{"compound": "CuPt-type InAlP2", "method": "r2SCAN+rVV10", "volume [Å³ per atom]": 22.8}
{"compound": "TaNbWMo", "space_group": "I4/mmm", "system": "biaxially strained by -1% in the (001) plane", "method": "r2SCAN meta-GGA", "volume [Å³ per atom]": 16.5}
{"compound": "Nb4Co", "space_group": "I4/m", "method": "r2SCAN meta-GGA", "volume [Å³ per atom]": 16.5}
{"compound": "LaMgNi2Ga2", "space_group": "P-3m1", "method": "r2SCAN meta-GGA", "volume [Å³ per atom]": 18.0}